Computed values

Ag1 Ba1 Pt1 Sn2 [P4/nmm] by r2SCAN meta-GGA -> partial DOS of Ba 5d states at EF per eV and Ba atom 0.50, partial DOS of Pt 5d states at EF per eV and Pt atom 0.25, partial DOS of Ag 4d states at EF per eV and Ag atom 0.073, partial DOS of Sn 5s states at EF per eV and Sn atom 0.039, partial DOS of Sn 5p states at EF per eV and Sn atom 0.59
Ag2 Ni1 Pd4 [Cmmm] by r2SCAN meta-GGA -> partial DOS of Ni 3d states at EF per eV and Ni atom 0.91, partial DOS of Pd 4d states at EF per eV and Pd atom 0.51, partial DOS of Ag 4d states at EF per eV and Ag atom 0.038
Sr3HgIn [Cmcm] by r2SCAN meta-GGA -> partial DOS of Sr 4d states at EF per eV and Sr atom 0.55, partial DOS of Hg 5d states at EF per eV and Hg atom 0.021, partial DOS of In 5s states at EF per eV and In atom 0.019, partial DOS of In 5p states at EF per eV and In atom 1.01
Ba2 Dy1 O6 Re1 [Fm-3m] by r2SCAN meta-GGA -> partial DOS of Ba 5d states at EF per eV and Ba atom 0.081, partial DOS of Dy 5d states at EF per eV and Dy atom 0.094, partial DOS of Re 5d states at EF per eV and Re atom 2.35, partial DOS of O 2p states at EF per eV and O atom 0.23
Ir2 Nb3 Ru1 [Cmmm] by r2SCAN meta-GGA -> partial DOS of Nb 4d states at EF per eV and Nb atom 0.98, partial DOS of Ru 4d states at EF per eV and Ru atom 0.69, partial DOS of Ir 5d states at EF per eV and Ir atom 0.47
Ce4Sb3 [I-43d] by r2SCAN+rVV10 -> partial DOS of Ce 5d states at EF per eV and Ce atom 0.45, partial DOS of Ce 4f states at EF per eV and Ce atom 0.27, partial DOS of Sb 5s states at EF per eV and Sb atom 0.005, partial DOS of Sb 5p states at EF per eV and Sb atom 0.035
In3 Zr2 [P4/m] by r2SCAN meta-GGA -> partial DOS of Zr 4d states at EF per eV and Zr atom 0.90, partial DOS of In 5s states at EF per eV and In atom 0.034, partial DOS of In 5p states at EF per eV and In atom 0.17
Au1 Ca2 Pd2 [Immm] by r2SCAN meta-GGA -> partial DOS of Ca 3d states at EF per eV and Ca atom 0.19, partial DOS of Pd 4d states at EF per eV and Pd atom 0.12, partial DOS of Au 5d states at EF per eV and Au atom 0.072
NbVCAs [P-3m1] by r2SCAN meta-GGA -> partial DOS of Nb 4d states at EF per eV and Nb atom 0.59, partial DOS of V 3d states at EF per eV and V atom 0.95, partial DOS of C 2p states at EF per eV and C atom 0.077, partial DOS of As 4s states at EF per eV and As atom 0.016, partial DOS of As 4p states at EF per eV and As atom 0.16
Ca2 Ga3 Pt4 [Cmce] by r2SCAN meta-GGA -> partial DOS of Ca 3d states at EF per eV and Ca atom 0.24, partial DOS of Pt 5d states at EF per eV and Pt atom 0.19, partial DOS of Ga 4s states at EF per eV and Ga atom 0.066, partial DOS of Ga 4p states at EF per eV and Ga atom 0.34
Cu6 Ga1 Zn8 [R-3] by r2SCAN meta-GGA -> partial DOS of Cu 3d states at EF per eV and Cu atom 0.073, partial DOS of Zn 3d states at EF per eV and Zn atom 0.008, partial DOS of Ga 4s states at EF per eV and Ga atom 0.065, partial DOS of Ga 4p states at EF per eV and Ga atom 0.52
Ag2 Ca1 S4 Te1 [Imma] by r2SCAN meta-GGA -> partial DOS of Ag 4d states at EF per eV and Ag atom 0.049, partial DOS of Ca 3d states at EF per eV and Ca atom 0.006, partial DOS of Te 5s states at EF per eV and Te atom 0.001, partial DOS of Te 5p states at EF per eV and Te atom 0.034, partial DOS of S 3p states at EF per eV and S atom 0.061